Computed values

Calculations on NiCu3Ga2 [P-3m1] with OFR2 yield an energy of formation of 0.06 eV per atom. With DFT-HSE06, we obtain for V5RhSi2 [P-4m2] a density of states within about 0.2 eV of the Fermi level of 0.502 states/eV per atom. With DFT-r2SCAN, we obtain for CdAl4P4Te [R3m] (+2% uniaxial strain along [11-20]) a lattice constant a of 3.963 Å, a lattice constant c of 50.09 Å, a density of 3.406 g/cm³, a mean distance to the nearest neighbour of 2.422 Å, a shortest distance from P to its first shell of neighbours of 2.385 Å and a longest distance from P to its first shell of neighbours of 2.487 Å. Calculations on SrMg2Bi2 [P-3m1] with DFT-r2SCAN yield an elastic constant C33 of 66.35 GPa, an elastic constant C44 of 27.21 GPa, a Poisson's ratio (Hill average) of 0.217, a longitudinal speed of sound in a polycrystal of 3.531 km/s, a transverse speed of sound in a polycrystal of 2.122 km/s and an elastic Debye temperature of 220.1 K. Calculations on kesterite-type copper zinc tin sulphide (-4.5% uniaxial strain along [001]) with vdW-DF2 yield an energy relative to the unstrained cell of 5.909 meV/atom and a uniaxial stress, positive in tension of -1.773 GPa. With TPSS, we obtain for ordered TiIn0.5Al1.5 [Cmmm] a density of states within about 0.2 eV of the Fermi level of 0.457 states/eV per atom. With DFT-HSE06, we obtain for Pd2P4S5O7 [P1] (remark: doubtful) a hole mass (harmonic mean over directions) of 2.750 m_e. Calculations on ordered MoGe0.25Sn0.75 [P-6m2] with DFT-HSE06 (remark: without LO-TO splitting) yield a top optical phonon of 261 cm⁻¹. With AM05, we obtain for HfTa2Al4 [I4/mmm] a volume of 17.0 Å³ per atom. With DFT-HSE06, we obtain for InZn2 [R-3m] a lowest optical phonon at the zone centre (negative if imaginary) of 108.6 cm⁻¹. Calculations on GaAl3BP5 [R3m] (-1% biaxial strain in the (0001) plane) with vdW-DF-cx yield a calculated band gap of 1.04 eV. Calculations on Hg3Zn5S7Se [P3m1] with DFT-r2SCAN yield an energy of formation of -0.66 eV per atom. Calculations on MnHfN2 [P3m1] (on the lattice of ZnHfN2) with SevenNet-0 (machine-learned potential) yield a lowest optical phonon at the zone centre (negative if imaginary) of 100.7 cm⁻¹. Calculations on SrInAs [P3m1] with DFT-r2SCAN yield a volume of 30.2 Å³ per atom. Calculations on V3Si2Ge4 [C2] with DFT-PBEsol yield a bulk modulus of 162 GPa. With PET-MAD-S 1.6 (machine-learned potential), we obtain for RbPbSbBr4Cl2 [C2] a volume of 39.2 Å³ per atom. Calculations on CaLaCeZn [I4/mmm] with DFT-HSE06 (remark: doubtful: it relaxed to a cell whose proportions differ from the given one's by over 8%) yield a density of states within about 0.2 eV of the Fermi level of 0.628 states/eV per atom, a spin polarisation near the Fermi level of 11.03 % and a largest spin moment on one atom of 1.020 μB. With DFT (LDA), we obtain for LaMg2Cu2 [I4/mmm] a density of states within about 0.2 eV of the Fermi level of 0.624 states/eV per atom. With rVV10, we obtain for TiSnS2Te2 [P3m1] a lowest optical phonon at the zone centre (negative if imaginary) of 23.39 cm⁻¹. With DFT-r2SCAN, we obtain for ordered BaS0.2Se0.8 [Immm] (+1.6% uniaxial strain along [010]) a lattice constant a of 4.656 Å, a lattice constant b of 6.713 Å, a lattice constant c of 23.30 Å, a density of 4.718 g/cm³, a mean distance to the nearest neighbour of 3.280 Å and a shortest distance from S to its first shell of neighbours of 3.235 Å. With PET-OMAD-S (machine-learned potential), we obtain for V4AuSnC2 [P-6m2] a volume of 12.6 Å³ per atom. With DFT-HSE06, we obtain for RbK2H2F [I4/mmm] a calculated smallest direct gap of 4.968 eV. Calculations on TiAlO3 [R-3] with AM05 yield a density of states within about 0.2 eV of the Fermi level of 0.398 states/eV per atom, a spin polarisation near the Fermi level of 96.23 % and a largest spin moment on one atom of 0.864 μB. Calculations on Ag2TeF6 [R-3] with rVV10 yield an elastic constant C33 of 21.72 GPa, an elastic constant C44 of 7.11 GPa and a Poisson's ratio (Hill average) of 0.385. Calculations on Ru3Rh2Al5 [P2/m] (on the lattice of Ru3Ni2Al5) with DFT-r2SCAN yield a mean distance to the nearest neighbour of 2.536 Å and a mean distance from the Rh site to its 14 nearest neighbours of 2.721 Å. With r2SCAN+rVV10, we obtain for Sc2O [P63mc] a calculated band gap of 0.00 eV. Calculations on Mg3Pd2Cu [P4/mmm] with DFT-r2SCAN yield a resistivity at 300 K of 5.8 μΩ cm. Calculations on Ce2N2Se [P-3m1] with r2SCAN+rVV10+SOC yield a volume of 18.5 Å³ per atom. Calculations on AgInSO5 [C2/c] with DFT-r2SCAN (remark: without LO-TO splitting) yield a top optical phonon of 1093 cm⁻¹. Calculations on KAlTe2 [C2] with DFT-r2SCAN yield an energy of formation of -0.92 eV per atom. With vdW-DF-cx, we obtain for Fe5NiGa2 [I4/mmm] a density of states within about 0.2 eV of the Fermi level of 0.692 states/eV per atom, a spin polarisation near the Fermi level of -53.07 % and a largest spin moment on one atom of 2.428 μB. Calculations on ScGa2Al2N5 [R3m] (+1% biaxial strain in the (0001) plane, other dimensions held) with PET-OMat-S (machine-learned potential) yield an energy relative to the unstrained cell of 2.940 meV/atom and a mean in-plane stress, positive in tension of 3.912 GPa.